Computed values

## CdSe [F-43m, no. 216], cleavage along the (100) plane, split across an interplanar gap of 1.53 Å, exposing selenium on one face and cadmium on the opposite face
r²SCAN results
cleavage stress σ at an opening of 1.05 Å (unrelaxed): 16.0 GPa
cleavage stress σ at an opening of 1.4 Å (unrelaxed): 14.0 GPa
cleavage stress σ at an opening of 1.9 Å (unrelaxed): 8.37 GPa
cleavage stress σ at an opening of 2.6 Å (unrelaxed): 2.94 GPa
cleavage stress σ at an opening of 3.6 Å (unrelaxed): 0.67 GPa

## Cu [Fm-3m, no. 225], (111) cleavage through a layer of interstitial H, Γ_H = 2.01 nm⁻² (1 per 9 primitive 2D cells), cell charge q = 0, cleaved between atomic planes spaced by 2.06 Å
r²SCAN results
cleavage stress σ at an opening of 0.25 Å (unrelaxed): 17.7 GPa
cleavage stress σ at an opening of 0.45 Å (unrelaxed): 21.1 GPa
cleavage stress σ at an opening of 0.65 Å (unrelaxed): 20.1 GPa
cleavage stress σ at an opening of 0.9 Å (unrelaxed): 16.7 GPa
cleavage stress σ at an opening of 1.4 Å (unrelaxed): 9.75 GPa
cleavage stress σ at an opening of 2.2 Å (unrelaxed): 3.66 GPa

## TiN [Fm-3m, no. 225], (100) cleavage through a layer of substitutional Si on N sites, 2.79 Si/nm² (1 per 4 in-plane primitive cells), charge-neutral cell, cleaved between planes 2.12 Å apart, Ti and N in the outermost layer of both faces
r²SCAN results
cleavage stress σ at an opening of 0.25 Å (unrelaxed): 24.2 GPa
cleavage stress σ at an opening of 0.38 Å (unrelaxed): 26.3 GPa
cleavage stress σ at an opening of 0.45 Å (unrelaxed): 26.0 GPa
cleavage stress σ at an opening of 0.65 Å (unrelaxed): 22.0 GPa
cleavage stress σ at an opening of 0.9 Å (unrelaxed): 15.5 GPa
cleavage stress σ at an opening of 1.4 Å (unrelaxed): 6.84 GPa

## Nb [Im-3m, no. 229], cleavage along the (111) plane, cleaved between atomic layers spaced 0.95 Å apart
r²SCAN results
remark: r2SCAN probably overstates the clean faces' magnetism
cleavage stress σ at an opening of 0.15 Å (unrelaxed): 9.84 GPa
cleavage stress σ at an opening of 0.3 Å (unrelaxed): 17.7 GPa
cleavage stress σ at an opening of 0.45 Å (unrelaxed): 23.6 GPa
cleavage stress σ at an opening of 0.6 Å (unrelaxed): 27.6 GPa
cleavage stress σ at an opening of 0.8 Å (unrelaxed): 30.0 GPa
cleavage stress σ at an opening of 0.87 Å (unrelaxed): 30.1 GPa

## TiC [Fm-3m, no. 225], cleavage along the (210) plane, interlayer spacing 0.97 Å at the cut, mixed Ti/C termination on both faces
r²SCAN results
cleavage stress σ at an opening of 0.15 Å (unrelaxed): 25.2 GPa
cleavage stress σ at an opening of 0.3 Å (unrelaxed): 38.1 GPa
cleavage stress σ at an opening of 0.45 Å (unrelaxed): 43.4 GPa
cleavage stress σ at an opening of 0.55 Å (unrelaxed): 44.2 GPa
cleavage stress σ at an opening of 0.6 Å (unrelaxed): 44.1 GPa
cleavage stress σ at an opening of 0.8 Å (unrelaxed): 40.9 GPa

## TaN [P-6m2, no. 187], (10-10) cleavage through a layer of substitutional Si on Ta sites, WC structure type, 2.95 Si/nm² = 1 per 4 primitive 2D cells, no net cell charge, interplanar spacing at the cut 1.70 Å, terminations N and Ta on the two faces
r²SCAN results
remark: r2SCAN probably overstates the clean faces' magnetism
cleavage stress σ at an opening of 0.25 Å (unrelaxed): 38.7 GPa
cleavage stress σ at an opening of 0.45 Å (unrelaxed): 44.7 GPa
cleavage stress σ at an opening of 0.65 Å (unrelaxed): 40.9 GPa
cleavage stress σ at an opening of 0.9 Å (unrelaxed): 32.7 GPa
cleavage stress σ at an opening of 1.4 Å (unrelaxed): 11.2 GPa
cleavage stress σ at an opening of 2.2 Å (unrelaxed): 3.76 GPa

## Ir [Fm-3m], cleavage through a sheet of Li on Ir sites in the (111) plane, 3.91 Li per nm² or 1 per 4 primitive cells of the plane, neutral cell, cut between atomic planes 2.22 Å apart
r²SCAN results
cleavage stress σ at an opening of 0.25 Å (unrelaxed): 34.5 GPa
cleavage stress σ at an opening of 0.45 Å (unrelaxed): 40.7 GPa
cleavage stress σ at an opening of 0.65 Å (unrelaxed): 38.4 GPa
cleavage stress σ at an opening of 0.9 Å (unrelaxed): 31.2 GPa
cleavage stress σ at an opening of 1.4 Å (unrelaxed): 16.4 GPa
cleavage stress σ at an opening of 2.2 Å (unrelaxed): 4.90 GPa

## Sc [P6_3/mmc, no. 194], cleavage along the (11-20) plane, cleaved between atomic layers spaced 1.67 Å apart
r²SCAN results
remark: a lower, probably false magnetic state was set aside
cleavage stress σ at an opening of 1.05 Å (unrelaxed): 12.1 GPa
cleavage stress σ at an opening of 1.4 Å (unrelaxed): 11.0 GPa
cleavage stress σ at an opening of 1.9 Å (unrelaxed): 8.44 GPa
cleavage stress σ at an opening of 2.6 Å (unrelaxed): 4.85 GPa
cleavage stress σ at an opening of 3.6 Å (unrelaxed): 1.74 GPa